Calculated properties

Nb3Ta4Zn (P4/mmm) by r2SCAN -> principal EFG component Vzz at the Zn site -1.17 ×10²¹ V/m², (Vxx − Vyy)/Vzz at the Zn site 0.00, Zn NQCC (absolute value) 3.47 MHz, highest ν_NQR(Zn) 1.04 MHz
Cs2I6InTl (R-3) by r2SCAN+rVV10 -> ⟨q_Bader⟩(Cs) 0.85 e, ⟨q_Bader⟩(Tl) 0.58 e, ⟨q_Bader⟩(In) 1.23 e, ⟨q_Bader⟩(I) -0.59 e
Al2CGe2Sc2 (I4/mmm) by r2SCAN -> electron occupation of the 3d subshell per scandium atom 1.8, scandium 3d band centre (filled states only, Fermi level at zero) -2.60 eV, electron occupation of the 3p subshell per aluminum atom 1.8, electron occupation of the 4s subshell per germanium atom 1.4, germanium 4s band centre (filled states only, Fermi level at zero) -8.61 eV, electron occupation of the 4p subshell per germanium atom 3.3
C9H7ClN2S2 (P21) by r2SCAN+rVV10 shifted to the HSE06 gap -> long-wavelength refractive index 2.05, optical permittivity ε_opt 4.19, refractive index n (λ = 589 nm) 2.38, static electronic birefringence 0.560, Δn at 589 nm 1.016, direct-transition absorption onset at α = 1 × 10⁴ cm⁻¹ 2.49 eV
Cr4LiNiSe8 (F-43m) by r2SCAN -> E_f -0.81 eV atom⁻¹
MgPd2Zr2 (P4/mbm) by r2SCAN -> imaginary part of the dielectric constant due to interband transitions at 3 eV 12, imaginary part of the dielectric constant due to interband transitions at 5 eV 8.9
C12H9CdN3O4 (P-1) by r2SCAN+rVV10 -> effective mass of electrons 4.50 m_e
B2CaPd8Y (P6/mmm) by r2SCAN -> principal EFG component Vzz at the Ca site 2.16 ×10²¹ V/m², (Vxx − Vyy)/Vzz at the Ca site 0.00, Ca NQCC (absolute value) 2.13 MHz, highest ν_NQR(Ca) 0.456 MHz, principal EFG component Vzz at the Y site 8.11 ×10²¹ V/m², (Vxx − Vyy)/Vzz at the Y site 0.00